* CdZn3Ge4N8 [P1, no. 1]: DFT-HSE06 ΔE_mix vs. Pna21 ZnGeN2 and Pna21 CdGeN2 16.13 meV per atom